Compound; Space group; Theory; Result
LaFeMoO₆; No. 12; r2SCAN+U; "crystal density 5.46 g/cm^3; signed distance to the hull of all other phases (positive above) 49 meV atom⁻¹"
KMgBi; No. 129; HSE06 with spin-orbit coupling; "minimum direct gap minus fundamental gap from HSE06 with spin-orbit coupling 0.00 eV; SOC-induced band gap narrowing (HSE06) 0.61 eV"
KGa₂; No. 74; r2SCAN; calculated energy gap 0.00 eV
Lu₅As₃P; No. 129; r2SCAN; E_form -1.46 eV atom⁻¹
AgBi₂O₂I₃; No. 129; HSE06; calculated minimum direct band gap 1.39 eV
Ba₃N₂(CN₂)₂; No. 12; r2SCANh; average volume per atom 20.3 Å3/atom
K2PdBr4Cl2; I4/mmm; HSE06; calculated minimum direct band gap 1.36 eV
TlPbF₆; No. 38; r2SCAN; magnetic moment 0.00 μB per atom
Tl₂HgO₂; No. 164; r2SCAN+rVV10; "crystal density 9.57 g/cm^3; signed distance to the hull of all other phases (positive above) 40 meV atom⁻¹; cohesive energy 2.83 eV atom⁻¹"
stannite Cu₂CdSnTe₄; -; r2SCAN; average volume per atom 30.2 Å3/atom
Ba₂Sr₅I₁₂; No. 164; r2SCAN; "signed distance to the hull of all other phases (positive above) 58 meV atom⁻¹; cohesive energy 3.32 eV atom⁻¹"
Cm₃Pd₂Ga₅Al₄; No. 71; r2SCAN; average volume per atom 18.7 Å3/atom
Sr₃Co₂W₂O₁₂; No. 115; HSE06; calculated minimum direct band gap 3.41 eV
BaMg₄Ge₂; No. 136; PBE; "G-modulus 27 GPa; E 66 GPa"
PdHfS₂; No. 62; r2SCAN; "G-modulus 45 GPa; E 118 GPa"
Ca₅Ni₂B₃N₅; No. 99; PBE; calculated energy gap 0.00 eV